Calculated properties

## clean W(110), reaction MoCl5 → MoCl4* + Cl* at a full inhibitor layer of trimethoxy(phenyl)silane (bound by SiPh(OMe)3 → SiC9H13O3* + ½ H2; 1.3 per nm²), less one molecule per cell,, 1.48 nm² surface unit cell, gas-phase pressure of 10 Pa
transition-state theory on rev-vdW-DF2//r2SCAN+rVV10 results
remark: not checked against measurements; an unconfirmed saddle; other bonds change too; with estimated vibrations
log10 of the reverse rate constant in s⁻¹ at 400 °C: 11.8